At the rev-vdW-DF2 level, an ordered monolayer of the thiol C10H5F17S (R-SH → RS* + ½ H2, R = 1H,1H,2H,2H-perfluorodecyl) on clean Ir(111) (3.14 molecules per square nanometre, with 2 in the computational cell) (remark: not checked against measurements; a thicker slab probably binds a little more strongly) shows an average reaction energy per adsorbate (uncoated surface and gas as reference, negative = favourable) of -2.41 eV and an area-normalized reaction energy with respect to the uncoated substrate and the vapor (negative values favorable) of -7.6 eV/nm².
According to DD-PBE0 on HSE06 geometries, the Al vacancy paired with substitutional Ge on the Al site in 2H-aluminum nitride (charge -1, spin 1/2, about Cs symmetry, nucleus: Al with 4 N at 1.87 to 1.91 Å, 1.87 Å from the atom with the most spin) (remark: the isotropic part lacks core polarization) has an isotropic ²⁷Al HFCC of -28.6 MHz and an axial part b of the aluminum-27 hyperfine interaction (A∥ = A_iso + 2b) of 1.02 MHz.
At the r2SCAN+rVV10 level, polar orthorhombic ZrO₂ (space group Pca2_1) with 6.25% of the cations replaced by Ca and 12.5% by Nb (stress-free, single Zr₂₆Nb₄Ca₂O₆₄ special quasirandom structure, lowest-barrier path found without constraints for polarization reversal in 32 formula units) (remark: not checked against measurements) shows a polarization reversal barrier of 19.8 meV per formula unit.
At the HSE06 + transition-state theory with a kT/h prefactor level, a regular Si-O bond near the SiO₂/4H-SiC(112̄0) interface (0.2 Å into the 4H-SiC from interface 1, total charge 0, reaction: Si-O + H2O → Si-OH + H-O) (remark: one path at one site in one model; may include a change elsewhere in the stack; the products have a lower arrangement; not checked against measurements) shows a log10 of the ZPE-corrected reverse rate constant in s⁻¹ at 125 °C of -4.4 and a log10 of the ZPE-corrected reverse rate constant in s⁻¹ at 400 °C of 2.9.
At the PBEsol on HSE06 geometries level, the H interstitial paired with substitutional N on the P site in zinc-blende indium phosphide in F4̄3m (charge 0, spin 1/2, about C3v symmetry, nucleus: N with 1 H at 1.03 Å and 3 In at 2.23 Å, part of the defect, 3.35 Å from the atom with the most spin) shows an isotropic part of the nitrogen-14 hyperfine tensor of 55.9 MHz, an axial part b of the ¹⁴N hyperfine interaction (A∥ = a_iso + 2b) of 2.48 MHz, a quadrupolar coupling constant C_Q for nitrogen-14 of 0.08 MHz and a N↑ − N↓ in the atom's Voronoi cell of 0.055 electrons.
According to r2SCAN+rVV10, the band of the Ga-O stretch of OH bonded to Ga (the higher in wavenumber of 2 such; one mode per cell) at the reacting site before the step O-H* + MoO2Cl2 → O-MoO2Cl* + HCl on OH-terminated amorphous InGaZnO₄ (6.9 OH nm⁻²) (A_cell = 1.2 nm²) (remark: not checked against measurements; one small patch, and a learned potential made the glass) has a surface-normal component of the infrared intensity per cell of 23 km/mol.
At the one-shot HSE06 on r2SCAN+rVV10 orbitals and geometries level, a free-standing (110)-cut membrane of rutile-structured SnO₂ (P42/mnm) comprising 6 cationic layers (2×1 surface cell, unpassivated, 2 N substituting O plus 1 O vacancy per 43 Å² cell, dopants in the outermost cation layer) (remark: the same calculation in r2SCAN+rVV10 missed its lab check) shows a segregation energy (mid-slab reference, negative values favourable) of -1.169 eV per N.
According to PBEsol, the band of the Hf-Cl stretch of Cl bonded to Hf (mixed with the Hf-N stretch of NH2 bonded to Hf and Si; one mode per cell) at the reacting site after the step N-H* + HfCl4 → N-HfCl3* + HCl on amorphous Si3N4 with 4.3 NH2 and 4.3 NH per nm² (1.2 nm² cell) (remark: such values missed their lab check in r2SCAN+rVV10; one small patch, and a learned potential made the glass; the product may have lower forms; less sure, as it couples to atoms that were held) has a harmonic vibrational wavenumber ν̃ of 369 cm⁻¹.
According to PW6B95-D3(BJ)//ωB97X-D3(BJ), the gas-phase oxidative addition of CH₃OH to Rh(CH₂CHCH₂)(CO) to form RhH(CH₂CHCH₂)(CH₃O)(CO) (remark: the same calculation in ωB97M-V missed its lab check on transition metals' reaction enthalpies) has a heat of reaction ΔH at 298 K of 19.3 kJ/mol.
According to r²SCAN, Au on Si's site next to interstitial O in diamond cubic Si in Fd-3m (net spin 0 μB at charge +1 and 1 μB at charge 0) (remark: from an extrapolated curve; such barriers missed their lab check, and real ones can be far lower) has a classical barrier for electron capture at charge state +1 (configuration-coordinate diagram) of 0.95 eV.
At the r2SCAN with half a core hole level, an O atom (neighbours Zn at 2.02 Å (which has 5 O), Zn at 2.06 Å (4 O), In at 2.38 Å (6 O), In at 2.41 Å (6 O), In at 2.42 Å (6 O)) in a-InZnO (In:Zn = 1:2) (quenched structure 4, no defects, broadening of 1 eV, energy axis shifted so the ZnO peak matches experiment) (remark: not checked against measurements; a learned potential made the glass) shows an O K-edge XAS peak cross-section (1st of 3 peaks) of 1.31 Mb, an O K-edge XAS peak cross-section (peak 2 of 3) of 1.03 Mb and a maximum cross-section of the 3rd of 3 peaks in the O K-edge absorption spectrum of 0.40 Mb.
According to rev-vdW-DF2, an ordered monolayer of the sulfonic acid C6H6O3S (R-SO3H → RSO3* + H*, R = phenyl, H* on a surface anion) on adsorbate-free rutile-type TiO₂(110) (2.61 molecules per square nanometre, with 1 in the computational cell) (remark: this kind of calculation missed its lab check; sensitive to the slab's thickness; such tilts were far too large) has a tilt angle of the tails relative to the surface normal of 52 degrees.
At the PBEsol on HSE06 geometries level, substitutional Sn on the Hf site paired with substitutional Nb on the Hf site in monoclinic hafnium oxide (charge 0, spin 1/2, about C1 symmetry, nucleus: O with 1 Nb at 2.16 Å and 3 Hf at 2.16 to 2.26 Å, 2.16 Å from the atom with the most spin) shows a ¹⁷O isotropic hyperfine coupling constant of 0.89 MHz, a uniaxial hyperfine constant b of the oxygen-17 nucleus (A∥ = a + 2b) of -4.56 MHz, a C_Q(¹⁷O) of -1.12 MHz and a N↑ − N↓ in the atom's Voronoi cell of 0.041 electrons.
According to r2SCAN on HSE06 geometries, the H interstitial paired with substitutional Y on the Zr site in HZO (HfZrO₄) in Pc (polar orthorhombic phase, Hf and Zr in alternate (001) planes, charge -1, spin 1/2, about C1 symmetry, nucleus: Hf with 7 O at 2.04 to 2.28 Å and 1 H at 2.40 Å, 3.38 Å from the atom with the most spin) (remark: hardly checked against measurements for such a metal; this charge is never the stable one; the isotropic part lacks core polarization) has a ¹⁷⁷Hf Fermi contact hyperfine interaction of -12.5 MHz and a ¹⁷⁷Hf dipolar HFC A_dip (A∥ = A_iso + 2A_dip) of 0.71 MHz.
According to RPBE, Pt diffusing along the Cu(111)/TiN(111) CSL interface (N termination) (lattices matched 4:3 by surface cells, in-plane rotation 30°, TiN lattice strained to fit by -2.4% and -2.4%) (remark: the same calculation in r2SCAN missed its lab check; an idealized interface) has an energy barrier for migration along [1̄01] of the pair formed by Pt on a Cu site and a Cu vacancy of 1.20 eV and an energy barrier for migration along [12̄1] of the pair formed by Pt on a Cu site and a Cu vacancy of 1.20 eV.
According to transition-state theory on RPBE with r2SCAN+rVV10's prefactor, a single O adatom on Os(0001) (remark: the same calculation in r2SCAN+rVV10 missed its lab check on barriers) has a per-path rate constant for hopping in the lowest-barrier direction at 25 °C of 77 s⁻¹, a per-path rate constant for hopping in the lowest-barrier direction at 100 °C of 13000 s⁻¹, a per-path rate constant for hopping in the lowest-barrier direction at 250 °C of 4.9e+06 s⁻¹ and a per-path rate constant for hopping in the lowest-barrier direction at 400 °C of 1.3e+08 s⁻¹.